Crystal  Space group  Theory  Remark  Mixing enthalpy with respect to R3m WSSe and R3m ReSSe [meV atom⁻¹]
ReWS2Se2  Pm  MACE-MPA-0 (machine-learned potential)  doubtful: it includes the strain energy of another functional's geometry  -27.50